{"compound": "PtRu(110)", "space_group": "P4/nmm, tetragonal", "system": "5.7 Å film", "method": "HSE06", "calculated band gap [eV]": 0.00}
{"compound": "AgMgPdZr(110)", "space_group": "F-43m, cubic", "system": "9.3 Å film", "method": "PET-MAD-S 1.6 (machine-learned potential)", "surface energy [J/m2]": 1.29}
{"compound": "B15GeMg4", "space_group": "P1, triclinic", "system": "far pair", "method": "r2SCAN+rVV10", "remark": "doubtful: the reference from which the result counts may be unsound", "interaction energy of the pair (negative for attraction) [eV]": -1.680}
{"compound": "V3Ga2N", "space_group": "P4132", "system": "F substituting for N, 1 in 4", "method": "HSE06", "substitution energy [eV]": 1.01}
{"compound": "CaH6LuNa", "space_group": "P-6, hexagonal", "system": "neutral He_i center, 27-atom cell, from the pure elements", "method": "HSE06", "formation energy [eV]": 0.76}
{"compound": "Ga2SeTe", "space_group": "P-6m2, hexagonal", "system": "Sb_Te center, 1 in 8", "method": "r2SCAN+D3(BJ)", "remark": "doubtful", "net spin moment of the cell [μB]": 0.334, "largest spin moment on one atom [μB]": 0.025}
{"compound": "Mo4ReS9Te", "space_group": "Cm, monoclinic", "method": "HSE06+D3(BJ)", "net magnetic moment [μB/atom]": 0.06}
{"compound": "AlCTi3", "space_group": "R-3m, rhombohedral", "system": "W_Al center, 1 in 7", "method": "PBEsol", "density of states within about 0.4 eV of the Fermi level [states/eV per atom]": 0.602}
{"compound": "S2TeTl2", "space_group": "Cmc21, orthorhombic", "method": "r2SCAN", "volume [Å³/atom]": 29.5}
{"compound": "CoMn2V3", "space_group": "P4/mmm, tetragonal", "method": "r2SCAN", "remark": "doubtful: it includes the strain energy of another functional's geometry", "formation energy [eV/atom]": -0.14}
{"compound": "CaNiPt3O8", "space_group": "R-3m", "system": "neutral Ca-on-Pt antisite, 26-atom cell", "method": "PBEsol+DMFT", "largest lasting moment of a d shell in the paramagnet [μB]": 1.891, "largest instantaneous moment of a d shell [μB]": 1.920}
{"compound": "O4PdPtRb2(010)", "space_group": "Amm2, orthorhombic", "system": "4.9 Å film", "method": "r2SCAN", "density of states within about 0.2 eV of the Fermi level [states/eV per atom]": 0.716}
{"compound": "CaPtAl", "space_group": "P4/nmm", "method": "PBEsol", "formation energy [eV/atom]": -0.93}
{"compound": "Ba5O14V5", "space_group": "P-3m1, trigonal", "system": "S_V center (site 2 of 3), 1 in 5", "method": "r2SCAN", "remark": "doubtful", "density of states within about 0.4 eV of the Fermi level [states/eV per atom]": 0.144, "spin polarisation near the Fermi level [%]": 97.02, "net spin moment of the cell [μB]": 6}
{"compound": "Ca2In2NSr2(110)", "space_group": "I41/amd, tetragonal", "system": "5.5 Å film", "method": "r2SCAN", "mean distance to the nearest neighbour [Å]": 2.534, "distance between the film's outermost nuclei [Å]": 4.490, "shortest distance between two atoms [Å]": 2.153}
{"compound": "Co5IrNi", "space_group": "I4mm, tetragonal", "method": "MACE-MPA-0 (machine-learned potential)", "remark": "without LO-TO splitting", "highest zone-center phonon frequency [cm-1]": 222}
{"compound": "MoN4Sc3(110)", "space_group": "P2/c, monoclinic", "system": "7.9 Å film", "method": "r2SCAN+SOC", "remark": "doubtful: it includes the strain energy of another functional's geometry", "surface energy [J/m2]": 2.17}
{"compound": "H2HfSe2", "space_group": "P-1, triclinic", "system": "neutral V_H center, 35-atom cell", "method": "HSE06", "calculated widest gap near the Fermi level [eV]": 1.280, "calculated gap between filled and empty levels [eV]": 0.000}
{"compound": "rock-salt InTe", "system": "neutral In_Te center, 32-atom cell", "method": "r2SCAN", "density of states within about 0.4 eV of the Fermi level [states/eV per atom]": 0.393}
{"compound": "Co2CuF8Sr(010)", "space_group": "Cmmm, orthorhombic", "system": "10.8 Å film", "method": "r2SCAN+rVV10", "ionization energy [eV]": 5.59}
{"compound": "ClCu6InO8", "space_group": "Fm-3m, cubic", "method": "r2SCAN+D3(BJ)-ATM", "density of states within about 0.4 eV of the Fermi level [states/eV per atom]": 0.460}
{"compound": "KThCuS3", "space_group": "Cmcm", "system": "neutral S vacancy (6-fold site), 36-atom cell, from the pure elements", "method": "PBEsol", "formation energy [eV]": 4.50}
{"compound": "Ba2HgPSb", "space_group": "P-1, triclinic", "system": "neutral O_i center, 30-atom cell", "method": "r2SCAN", "largest shift of a host atom [Å]": 0.193}
{"compound": "C5Hf3Zr2(110)", "space_group": "I4/mmm, tetragonal", "system": "4.6 Å film", "method": "HISS", "remark": "doubtful: it includes the strain energy of another functional's geometry", "surface energy [J/m2]": 1.90}